Computed values

crystal; symmetry; case; theory; result
wurtzite AlP(112̄0) surface; -; d_slab = 9.7 Å; DFT (PBEsol); valence band maximum below the vacuum level 5.81 eV
CsCl; Cmmm; S substituting for Cl, under -3% of biaxial strain in the (110) plane, 6.25% S; DFT (LDA); "cell spin magnetic moment 0.999 μ_B; maximum local spin moment 0.469 μ_B"